Task: estimate the r²SCAN+rVV10 result for the etch step (*O)SiF3 + HF(g) + HF(g) → *OH + HF(g) + SiF4(g) (HF breaking the last Si-O back bond, with a second HF as the proton's relay; once the site has reacted with 1 HF) on F/SiO₂(0001) (α-quartz, F coverage 9.7 nm⁻²) (simulation cell of 1.44 nm²) (remark: not checked against measurements; a lower adsorbed state, with the proton already passed, may exist).
Answer: combined adsorption energy E_ads of both molecules in the pre-reaction complex (negative if favourable) -0.69 eV